DFT results

compound; space group; theory; heat of formation [eV atom⁻¹]
K3Cu2FeCl9; C2/m; r²SCAN+U; -1.42
BaSrAu2Ga2; P-3m1; r²SCAN; -0.68
LaPd4Au; Cmmm, orthorhombic; r²SCAN; -0.65
C15H19AgBrN3O; P-1; r²SCAN+rVV10; -0.10
Ba8As3PCl4; R-3m, rhombohedral; r²SCAN+rVV10; -2.02
LaNi2Ga2; I4/mmm; r²SCAN; -0.52
Na2Hg(HF2)F4; Pnnm; r²SCAN; -2.06
K2SrMgSb2; Pmc2_1, orthorhombic; r²SCAN+rVV10; -0.86
ZnMnF5; C2/c; r²SCAN+U; -2.67
Y3FeIn3Ge2; P-62m; r²SCAN; -0.60
BiFe2SnO6; P1; r²SCAN+U; -1.60
Pu2Cl3F2; C2/m, monoclinic; r²SCAN; -3.05
Ta14WFe; Cmmm, orthorhombic; r²SCAN; 0.01
Ti2NiZn3; P6/mmm, hexagonal; r²SCAN; -0.24
MgRhPt2; P4/mmm, tetragonal; r²SCAN; -0.51
Cs4NaCd3F12; Im-3m, cubic; r²SCAN; -2.65